First-principles data

Task: estimate the PBEsol result for iron platinum [C2/m, #12].
Answer: shortest interatomic distance d_min 2.593 Å

Task: estimate the HSE06 result for AlNbO4 [P2/c].
Answer: shortest interatomic distance d_min 1.883 Å

Q: What does PBEsol give for a Hf2CrIn(110) slab [P4/mmm, #123] (t_film = 9.2 Å) (remark: doubtful: the cells may be in different spin or electronic states, so their differences needn't come from the stated change)?
A: The shortest interatomic distance d_min is 2.550 Å.

Q: What does r2SCAN give for ordered Sc0.25In0.25Ga0.5N [C2/m, #12]?
A: The shortest interatomic distance d_min is 2.130 Å.

Task: estimate the r2SCAN result for Y5S6 [C2/m, #12].
Answer: shortest interatomic distance d_min 2.733 Å

Q: What does r2SCAN give for Nb2V2C3 [C2/m]?
A: The shortest interatomic distance d_min is 2.016 Å.

Q: What does HSE06 give for KFeAgF6 [C2, #5]?
A: The shortest interatomic distance d_min is 1.869 Å.

Q: What does PBEsol give for double perovskite MgNd2TiO6?
A: The shortest interatomic distance d_min is 1.951 Å.

Task: estimate the HSE06 result for ordered CdS0.2Se0.4Te0.4 [Cm, #8].
Answer: shortest interatomic distance d_min 2.565 Å

Task: estimate the r2SCAN result for Ir2O2F3 [C2/c].
Answer: shortest interatomic distance d_min 1.947 Å

Q: What does r2SCAN give for TiNbGe2Si2 [C2, #5]?
A: The shortest interatomic distance d_min is 2.552 Å.

Q: What does r2SCAN give for V2Mo5 [C2/m, #12]?
A: The shortest interatomic distance d_min is 2.668 Å.

Task: estimate the r2SCAN result for Ag3Al [C2/c].
Answer: shortest interatomic distance d_min 2.743 Å

Task: estimate the r2SCAN result for PtAu3In2 [C2/m, #12].
Answer: shortest interatomic distance d_min 2.713 Å

Q: What does r2SCAN give for Sc6Se5 [C2/m, #12]?
A: The shortest interatomic distance d_min is 2.688 Å.

Task: estimate the PBEsol result for Ba2CaMoO6 [C2/m].
Answer: shortest interatomic distance d_min 1.919 Å

Task: estimate the r2SCAN result for a BaCuSn(010) slab [C2/m, #12] (t_film = 4.4 Å) (remark: doubtful).
Answer: shortest interatomic distance d_min 2.485 Å

Q: What does HSE06 give for Sr2FeTaO6 [P21/c, #14] (remark: not the ground state)?
A: The shortest interatomic distance d_min is 1.978 Å.

Q: What does r2SCAN give for anti-B-sesquioxide-type magnesium nitride?
A: The shortest interatomic distance d_min is 2.022 Å.

Task: estimate the HSE06 result for Cs2SnHg2Te4 [C2/m, #12].
Answer: shortest interatomic distance d_min 2.760 Å

Task: estimate the PBEsol result for Ag3Zn2F8 [C2/m, #12].
Answer: shortest interatomic distance d_min 1.996 Å

Q: What does r2SCAN give for Zr2Ti2C3 [C2/m, #12]?
A: The shortest interatomic distance d_min is 2.121 Å.

Task: estimate the r2SCAN result for Cu2HgIn2S5 [Cm, #8].
Answer: shortest interatomic distance d_min 2.294 Å

Q: What does r2SCAN give for Ba2Sr6Ca [C2/m, #12]?
A: The shortest interatomic distance d_min is 4.150 Å.

Task: estimate the r2SCAN result for Mg2GaGe [P21/m, #11].
Answer: shortest interatomic distance d_min 2.537 Å

Task: estimate the r2SCAN result for Pd2Au8Ag [C2/m, #12].
Answer: shortest interatomic distance d_min 2.830 Å

Q: What does PBEsol give for YRhBi2 [C2/m, #12]?
A: The shortest interatomic distance d_min is 2.759 Å.

Task: estimate the r2SCAN result for Y2CuAl3 [Cm, #8].
Answer: shortest interatomic distance d_min 2.528 Å

Q: What does PBEsol give for IrCo2 [C2/m, #12]?
A: The shortest interatomic distance d_min is 2.457 Å.

Task: estimate the r2SCAN result for Sn2BiSbSe5 [Cm, #8].
Answer: shortest interatomic distance d_min 2.721 Å

Task: estimate the r2SCAN result for Y4PdNi [C2/c, #15].
Answer: shortest interatomic distance d_min 2.713 Å

Q: What does r2SCAN give for Nb4VC5 [C2/m, #12]?
A: The shortest interatomic distance d_min is 2.152 Å.